DFT results

Q: What does GGA-PBEsol give for WAlO4 (space group C2/m)?
A: The V/N is 10.1 Å3/atom.

Task: estimate the PET-OMat-S (machine-learned potential) result for Zr4CoGa3 (space group #25).
Answer: V/N 18.7 Å3/atom

Q: What does r²SCAN give for LuAsSb (space group #129) (remark: doubtful)?
A: The density of states within about 0.2 eV of the Fermi energy is 0.633 states/eV per atom.

Task: estimate the r2SCAN+rVV10 result for CaMgMn4O10 (space group #38) (remark: not the ground state).
Answer: largest local magnetic moment (spin contribution) 2.372 μB

Task: estimate the vdW-DF-C09 result for Cu3In2Ag (space group #38).
Answer: E_form 0.09 eV atom⁻¹

Task: estimate the PBEsol+D3(BJ) result for germanium diselenide (space group #122) ((110) biaxial strain, ε = -1.5%).
Answer: theoretical smallest direct gap 1.796 eV
In the lab, unstrained GeSe2 (P21/c) shows a band gap of 2.5 eV (crystalline).

Task: estimate the HSE12s result for Hf2PdN (space group #63) (uniaxial ε_[100] = +3%, ε⊥ = 0).
Answer: theoretical electronic band gap 0.00 eV

Task: estimate the r²SCAN result for Mo6Al7 (space group R-3m) (+1% uniaxial strain along [0001]).
Answer: unit cell dimension a 5.015 Å, unit cell dimension c 26.68 Å, crystal density 6.555 g/cm³, mean NN distance 2.556 Å, minimum first-shell coordination distance d_min of Mo 2.510 Å and maximum first-shell Mo–neighbour separation r_max 3.157 Å